Computed values

amorphous InGaZnO4 (cooled at 270 K/ps), Ga atom (bonded to 5 O at 1.90 to 2.11 Å), defect-free, quenched sample 4 by LAK on r2SCAN geometries (remark: such values missed their lab check; a learned potential made the glass) → ⁷¹Ga C_Q -11.1 MHz